First-principles data

At the HSE level, Ba5SnTa36O96 (C2, No. 5) shows a computed band-gap energy (incl. SOC) of 3.27 eV. At the r²SCANh level, ordered Al2SiTe0.125Se0.875 (I-4, No. 82) shows a computed band-gap energy (incl. SOC) of 1.79 eV, a volumetric mass density of 2.93 g/cm^3 and an energy relative to the most stable decomposition products of 68 meV atom⁻¹.